Simulation summary

* Bi₂Se₂IBr (Pm), +1.6% uniaxial strain along [001]: rVV10 wavenumber of the lowest-lying optical phonon at the Brillouin zone centre (negative if imaginary) 37.34 cm⁻¹